Computed values

crystal, symmetry, system, method, remark, surface energy [J/m²], lab value
AuPd2InSn2, P-3m1, "(11-20) surface, 6.8 Å film", GGA-PBEsol, -, 0.72, -
Te, Pm3̄m, "(001)-oriented surface, film thickness 13.0 Å", HSE, doubtful: it includes the strain energy of another functional's geometry, 0.15, -
Zr₆CuAs₂, P6̄2m, "(101̄0)-oriented surface, film thickness 12.8 Å", PET-OMAD-S (machine-learned potential), -, 1.68, -
hcp Hf, -, "(0001)-oriented surface, film thickness 15.0 Å", rSCAN, doubtful: it includes the strain energy of another functional's geometry, 1.90, -
Zr₂NiCu, P2₁/m, "(010)-oriented surface, film thickness 8.3 Å", LDA, doubtful: it includes the strain energy of another functional's geometry, 2.10, -
SrMgAg5, I-4m2, "(100) surface, 3.6 Å film", HSE, doubtful: it includes the strain energy of another functional's geometry, 0.82, -
RbK₅P₂, P3m1, "(112̄0)-oriented surface, film thickness 11.3 Å", r2SCAN+D3(BJ)-ATM, -, 0.34, -
TaMo6, R-3m, "(0001) surface, 12.7 Å film", EAM (force field), -, 2.67, -
LaNiCu₂, P1̄, "(001)-oriented surface, film thickness 18.0 Å", r²SCAN, -, 1.21, -
HfZr2Ga2, P4/mbm, "(100) surface, 10.8 Å film", GGA-PBEsol, -, 2.26, -
InSn, Pmmn, "(001)-oriented surface, film thickness 6.7 Å", GGA-PBEsol, -, 0.38, -
HfTa₂Nb₂, R3̄m, "(101̄1)-oriented surface, film thickness 11.7 Å", r2SCAN+SOC, doubtful: it includes the strain energy of another functional's geometry, 2.62, -
MgNbRuAl, F4̄3m, "(110)-oriented surface, film thickness 17.7 Å", HISS, doubtful: it includes the strain energy of another functional's geometry, 2.22, -
Nb₂VMo, Fm3̄m, "(110)-oriented surface, film thickness 4.5 Å", r²SCAN, -, 2.56, -
Mg₄YCu₂, R3̄m, "(101̄1)-oriented surface, film thickness 4.1 Å", SevenNet-0 (machine-learned potential), -, 0.85, -
V₃Mo, Cmcm, "(001)-oriented surface, film thickness 8.6 Å", vdW-DF3-opt2, doubtful: it includes the strain energy of another functional's geometry, 2.78, -
ZnSe, Pmmn, "(001) surface, 8.0 Å film", r²SCAN, -, 1.10, "ZnSe (F-43m): surface energy = 0.6 J/m² ((110) face, fracture energy, fracture experiments)"
Mg₅Se₄Te, I4̄m2, "(100)-oriented surface, film thickness 6.4 Å", rVV10, -, 0.57, -
K₂HSBr, P2₁/m, "(010)-oriented surface, film thickness 12.0 Å", GGA-PBEsol, -, 0.22, -
Zr2TiIr2In3, Amm2, "(010) surface, 6.4 Å film", r2SCAN+SOC, doubtful: it includes the strain energy of another functional's geometry, 1.94, -
LaPtPdGa₂, P4/nmm, "(100)-oriented surface, film thickness 4.3 Å", GGA-PBEsol, -, 1.21, -
Mg₃Sc₄Rh, P4/mmm, "(110)-oriented surface, film thickness 4.6 Å", r2SCAN+D3(BJ)-ATM, doubtful: it includes the strain energy of another functional's geometry, 1.26, -
CaLa₂ZrO₆, P2₁/c, "(010)-oriented surface, film thickness 12.0 Å", LDA, doubtful: it includes the strain energy of another functional's geometry, 1.21, -
Ba₂Pd₆CuP, R3̄m, "(112̄0)-oriented surface, film thickness 10.2 Å", GGA-PBEsol, -, 1.07, -
SrCuGe, P6̄m2, "(112̄0)-oriented surface, film thickness 10.4 Å", r²SCAN, -, 0.99, -
Ba₂In, Pnma, "(010)-oriented surface, film thickness 8.8 Å", GGA-PBEsol, -, 0.49, -
KGa, Pnma, "(001)-oriented surface, film thickness 12.7 Å", GGA-PBEsol, -, 0.32, -
ZrPd₅Ag₂, I4/mmm, "(100)-oriented surface, film thickness 6.0 Å", HSE12, doubtful: it includes the strain energy of another functional's geometry, 1.51, -
CaY₃Zr₂N₆, C2/m, "(100)-oriented surface, film thickness 21.3 Å", r²SCAN, -, 1.32, -
TiTa8, I4/mmm, "(110) surface, 13.9 Å film", r2SCAN+SOC, doubtful: it includes the strain energy of another functional's geometry, 2.58, -
RuRhTe₄, P2₁/c, "(010)-oriented surface, film thickness 12.8 Å", LDA, doubtful: it includes the strain energy of another functional's geometry, 0.86, -
cuprite Cu₂O, -, "(311)-oriented surface, film thickness 6.4 Å", MACE-MPA-0 (machine-learned potential), -, 0.74, -